compound; case; functional; remark; result
amorphous multicomponent oxide with In, Ga and Zn cations in a mole ratio of 1:2:1; O atom (bonded to 2 In and 2 Ga at 1.88 to 2.30 Å), non-defective cell, melt-quench realization 7; r²SCAN; "such values missed their lab check; a learned potential made the glass"; "C_Q(¹⁷O) -2.90 MHz; asymmetry parameter of the nuclear quadrupole interaction 0.39"
amorphous multicomponent oxide with In, Ga and Zn cations in a mole ratio of 4:1:1; "O atom (bonded to 2 In, 1 Ga and 1 Zn; 3.67 Å from the defect) at an O vacancy (charge 0; the missing O was bonded to 2 In and 1 Ga; nearest metals Ga at 1.6 Å, In at 1.8 Å, In at 2.5 Å, In at 3.3 Å and In at 3.5 Å)"; r²SCAN; "such values missed their lab check; a learned potential made the glass"; "C_Q(¹⁷O) -2.01 MHz; asymmetry parameter of the nuclear quadrupole interaction 0.71"
amorphous In-Ga-Zn oxide (In:Ga:Zn = 3:1:1); "O atom (bonded to 1 In, 1 Ga and 1 Zn; to 3 In and 1 Ga without the defect; 3.30 Å from the defect) at interstitial H (charge -1; as a hydroxyl; nearest metals Ga at 2.4 Å, Ga at 2.4 Å, In at 3.0 Å, In at 3.0 Å and Zn at 3.3 Å)"; HSE06 on r2SCAN geometries; "such values missed their lab check; a learned potential made the glass; metals trap two of the electrons, and in HSE06 such forms are almost never as stable as charge +1; includes a lasting rearrangement of the glass"; C_Q(¹⁷O) 5.76 MHz
Ga-Zn-O in the amorphous phase (Ga:Zn at. ratio 1:1); "O atom (bonded to 2 Ga and 2 Zn; 2.81 Å from the defect) at interstitial H (charge +1; as a hydroxyl; nearest metals Zn at 2.3 Å, Zn at 2.3 Å, Ga at 2.4 Å, Zn at 2.5 Å and Ga at 3.0 Å)"; r²SCAN; "such values missed their lab check; a learned potential made the glass"; "C_Q(¹⁷O) 3.81 MHz; asymmetry parameter of the nuclear quadrupole interaction 0.18"
amorphous InGaZnO4; "O atom (bonded to 1 In, 1 Ga and 1 Zn; 3.40 Å from the defect) at an O vacancy with one H 3.5 Å away (charge -1; as H on metal; the missing O was bonded to 3 In and 1 Zn; the metals nearest to the vacant site are Zn at 1.5 Å, Zn at 1.7 Å, Zn at 1.8 Å, Zn at 2.4 Å and Zn at 3.2 Å)"; r²SCAN; "such values missed their lab check; a learned potential made the glass; metals trap two of the electrons, and in HSE06 such forms are almost never as stable as charge +1; includes a lasting rearrangement of the glass"; "C_Q(¹⁷O) 4.58 MHz; asymmetry parameter of the nuclear quadrupole interaction 0.30"
amorphous multicomponent oxide with In, Ga and Zn cations in a mole ratio of 5:1:6; O atom (bonded to 4 Zn at 1.89 to 2.04 Å), non-defective cell, melt-quench realization 7; HSE06 on r2SCAN geometries; "such values missed their lab check; a learned potential made the glass"; C_Q(¹⁷O) 1.76 MHz
amorphous In-Ga-Zn oxide (In:Ga:Zn = 2:1:1); "O atom (bonded to 2 In, 1 Ga and 1 Zn; 2.78 Å from the defect) at an O vacancy holding one H (charge -1; as H on metal; the missing O was bonded to 1 Ga and 2 Zn; nearest metals Zn at 1.6 Å, Ga at 1.6 Å, Zn at 2.6 Å, Zn at 2.7 Å and Zn at 3.4 Å)"; r²SCAN; "such values missed their lab check; a learned potential made the glass; it may ionize in a larger cell; metals trap two of the electrons, and in HSE06 such forms are almost never as stable as charge +1; the sign means little, as η is near 1"; "C_Q(¹⁷O) -3.66 MHz; asymmetry parameter of the nuclear quadrupole interaction 0.92"
amorphous multicomponent oxide with In, Ga and Zn cations in a mole ratio of 10:1:1; "O atom (bonded to 3 In and 1 Ga; 3.79 Å from the defect) at an O vacancy with one H 3.1 Å away (charge -1; as H on metal; the missing O was bonded to 4 In; the metals nearest to the vacant site are In at 1.7 Å, In at 1.9 Å, In at 2.2 Å, In at 3.1 Å and In at 3.7 Å)"; HSE06 on r2SCAN geometries; "such values missed their lab check; a learned potential made the glass; it may ionize in a larger cell; metals trap two of the electrons, and in HSE06 such forms are almost never as stable as charge +1"; C_Q(¹⁷O) -2.08 MHz
amorphous multicomponent oxide with In, Ga and Zn cations in a mole ratio of 1:3:2; "O atom (bonded to 2 In and 2 Zn; 2.36 Å from the defect) at interstitial H (charge -1; as a hydroxyl; nearest metals Zn at 2.3 Å, Zn at 2.4 Å, Ga at 2.6 Å, In at 2.6 Å and In at 3.0 Å)"; r²SCAN; "such values missed their lab check; a learned potential made the glass; metals trap two of the electrons, and in HSE06 such forms are almost never as stable as charge +1"; "C_Q(¹⁷O) -1.75 MHz; asymmetry parameter of the nuclear quadrupole interaction 0.36"
In-Ga-O in the amorphous phase (In:Ga at. ratio 1:5); "O atom (bonded to 1 In and 2 Ga; 2.78 Å from the defect) at an O vacancy (charge +2; the missing O was bonded to 3 Ga; nearest metals Ga at 1.4 Å, Ga at 2.2 Å, Ga at 2.4 Å, Ga at 3.4 Å and Ga at 3.5 Å)"; r²SCAN; "such values missed their lab check; a learned potential made the glass; the structure isn't a minimum in HSE06; includes a lasting rearrangement of the glass"; "C_Q(¹⁷O) -5.35 MHz; asymmetry parameter of the nuclear quadrupole interaction 0.84"
In-Ga-O in the amorphous phase (In:Ga at. ratio 2:1); O atom (bonded to 3 In and 1 Ga at 2.03 to 2.18 Å), non-defective cell, melt-quench realization 6; r²SCAN; "such values missed their lab check; a learned potential made the glass"; "C_Q(¹⁷O) 3.17 MHz; asymmetry parameter of the nuclear quadrupole interaction 0.36"
amorphous multicomponent oxide with In, Ga and Zn cations in a mole ratio of 3:2:1; "O atom (bonded to 2 In and 1 Ga; 3.55 Å from the defect) at an O vacancy (charge +2; the missing O was bonded to 1 In and 2 Ga; nearest metals Ga at 1.7 Å, In at 2.3 Å, Ga at 2.9 Å, Ga at 3.0 Å and In at 3.5 Å)"; LAK on r2SCAN geometries; "such values missed their lab check; a learned potential made the glass"; C_Q(¹⁷O) 5.44 MHz
amorphous multicomponent oxide with In, Ga and Zn cations in a mole ratio of 1:1:2; O atom (bonded to 4 In at 2.07 to 2.47 Å), non-defective cell, melt-quench realization 7; r²SCAN; "such values missed their lab check; a learned potential made the glass"; "C_Q(¹⁷O) -4.05 MHz; asymmetry parameter of the nuclear quadrupole interaction 0.64"
In-Zn-O in the amorphous phase (In:Zn at. ratio 5:1); "O atom (bonded to 3 In and 1 Zn; 3.09 Å from the defect) at an O vacancy holding one H (charge +1; as H on metal; the missing O was bonded to 2 In and 1 Zn; nearest metals Zn at 1.9 Å, In at 2.2 Å, In at 2.6 Å, Zn at 2.7 Å and In at 3.3 Å)"; LAK on r2SCAN geometries; "such values missed their lab check; a learned potential made the glass; includes a lasting rearrangement of the glass"; C_Q(¹⁷O) 3.58 MHz
Ga-Zn-O in the amorphous phase (Ga:Zn at. ratio 1:2); "O atom (bonded to 1 Ga and 3 Zn; 3.36 Å from the defect) at an O vacancy with one H 4.0 Å away (charge -1; as H on metal; the missing O was bonded to 1 Ga and 2 Zn; the metals nearest to the vacant site are Zn at 1.4 Å, Zn at 1.7 Å, Ga at 2.1 Å, Ga at 3.1 Å and Zn at 3.2 Å)"; r²SCAN; "such values missed their lab check; a learned potential made the glass; metals trap two of the electrons, and in HSE06 such forms are almost never as stable as charge +1"; "C_Q(¹⁷O) -1.52 MHz; asymmetry parameter of the nuclear quadrupole interaction 0.65"
In-Zn-O in the amorphous phase (In:Zn at. ratio 1:3); "O atom (bonded to 1 In and 3 Zn; 3.01 Å from the defect) at an O vacancy holding two H (charge 0; as two H on metals; the missing O was bonded to 4 Zn; nearest metals Zn at 1.7 Å, Zn at 2.0 Å, Zn at 2.5 Å, Zn at 3.1 Å and Zn at 3.4 Å)"; LAK on r2SCAN geometries; "such values missed their lab check; a learned potential made the glass; includes a lasting rearrangement of the glass"; C_Q(¹⁷O) -2.87 MHz